CdGaPS in R3m / r²SCAN / E_form: -0.6 eV/atom
Ca35AuN12Te18 in P1, No. 1 / r2SCAN+rVV10 / E_form: -1.5 eV/atom